DFT results

* reactant complex (RC) of the protolysis Ga(CH3)3(g) + PH3(g) → Ga(CH3)2(PH2)(g) + CH4(g), singlet state: ωB97X-D3(BJ) Ga-C distance (bond that the reaction breaks) 1.99 Å, Ga-C Mayer bond order (bond that the reaction breaks) 1.02, H-P distance (bond that the reaction breaks) 1.41 Å, H-P Mayer bond order (bond that the reaction breaks) 0.97, Ga-P distance (bond that the reaction forms) 2.59 Å, Ga-P Mayer bond order (bond that the reaction forms) 0.33